Simulation summary

ωB97M-V//PBE0-D3(BJ) predicts that the gas-phase reaction Ni(mmp)2 → Ni(mmp) + mmp (mmp: 1-methoxy-2-methyl-2-propoxo) (remark: not checked against measurements) has a bond dissociation enthalpy at 298 K of 415.6 kJ/mol, a Gibbs energy of reaction at 298 K and 1 bar of 352 kJ/mol, a Gibbs energy of reaction at 500 K and 1 bar of 306 kJ/mol and a Gibbs energy of reaction at 700 K and 1 bar of 261 kJ/mol.

PBE0-D3(BJ) gives the gas-phase reaction MoI → Mo + I a bond dissociation enthalpy at 298 K of 249.6 kJ/mol and a reaction entropy at 298 K and 1 bar of 85 J/(mol K).